Compound  Space group  System  Method  Result
AuPt$_2$Hf  I4/mmm  ε$_{biax}$ = +1% in the (001) plane  DFT-PBEsol  DOS within ~0.2 eV of E$_F$ 0.285 states/eV per atom; avg. Fermi velocity v$_F$ 6.874 10⁵ m/s; total energy per atom referenced to zero strain 2.782 meV atom⁻¹; half-trace of the in-plane stress tensor (compression negative) 2.776 GPa
RbKSn₂Sb₂  P4mm, tetragonal  -  DFT-PBEsol  DOS within ~0.2 eV of E$_F$ 0.463 states/eV per atom
AuNbTa$_2$  P4/mmm  -  WC  DOS within ~0.2 eV of E$_F$ 0.893 states/eV per atom; avg. Fermi velocity v$_F$ 3.820 10⁵ m/s
SnTi  P6$_3$/mmc  -  DFT (r2SCAN)  DOS within ~0.2 eV of E$_F$ 0.507 states/eV per atom; avg. Fermi velocity v$_F$ 3.296 10⁵ m/s
Ag2CdPbS2Se2  Fmm2  +2.4% shear strain between [100] and [010]  DFT (LDA)  DOS within ~0.2 eV of E$_F$ 0.284 states/eV per atom; total energy per atom referenced to zero strain 0.241 meV atom⁻¹; shearing stress 0.130 GPa
Ti$_5$Zn  P-6m2  -  hybrid DFT (HSE06)  DOS within ~0.2 eV of E$_F$ 0.483 states/eV per atom
RuHfZr  I4mm  -  DFT (r2SCAN)  DOS within ~0.2 eV of E$_F$ 0.916 states/eV per atom; avg. Fermi velocity v$_F$ 3.422 10⁵ m/s; Drude ħω_p (rms average over x, y and z) 4.470 eV; intraband plasma frequency ω$_p$ (E ∥ ab) 5.020 eV; c-axis Drude plasma frequency 3.090 eV; mean ρ$_0$ × λ over crystal directions 10.28 10⁻¹⁶ Ω m²
AlInY$_4$  P-6m2  -  DFT-PBEsol  DOS within ~0.2 eV of E$_F$ 1.367 states/eV per atom; Hill shear modulus 27.36 GPa; VRH Young's modulus 71.05 GPa; C$_{11}$ 94.09 GPa; C$_{12}$ 61.57 GPa; C$_{13}$ 28.79 GPa
eta-Ti$_3$N$_2$  -  at 10 GPa  HSE12  DOS within ~0.2 eV of E$_F$ 0.210 states/eV per atom
SnCoLa$_2$  R3m  -  DFT (LDA)  DOS within ~0.2 eV of E$_F$ 0.965 states/eV per atom; avg. Fermi velocity v$_F$ 2.238 10⁵ m/s
Zn$_4$MoTi  P4/mmm  -  r²SCAN+SOC  DOS within ~0.2 eV of E$_F$ 0.392 states/eV per atom
Pd3S2  R32  -  HSE03  DOS within ~0.2 eV of E$_F$ 0.313 states/eV per atom
titanium trialuminide  Pm-3m  keeping the TiRu$_3$ lattice  DFT-PBEsol  DOS within ~0.2 eV of E$_F$ 0.531 states/eV per atom; avg. Fermi velocity v$_F$ 5.519 10⁵ m/s
Sr2InSi  Amm2  -  DFT (r2SCAN)  DOS within ~0.2 eV of E$_F$ 0.312 states/eV per atom; avg. Fermi velocity v$_F$ 4.189 10⁵ m/s; Drude ħω_p (rms average over x, y and z) 2.202 eV; mean ρ$_0$ × λ over crystal directions 46.73 10⁻¹⁶ Ω m²
Sn$_2$Au  R-3m  -  DFT-PBEsol  DOS within ~0.2 eV of E$_F$ 0.441 states/eV per atom; avg. Fermi velocity v$_F$ 9.621 10⁵ m/s; Drude ħω_p (rms average over x, y and z) 7.371 eV; intraband plasma frequency ω$_p$ (E ∥ ab) 7.681 eV; c-axis Drude plasma frequency 6.707 eV; mean ρ$_0$ × λ over crystal directions 10.21 10⁻¹⁶ Ω m²
Sn$_2$NiAgPd  P3m1  -  rMS-RPBEl  DOS within ~0.2 eV of E$_F$ 0.336 states/eV per atom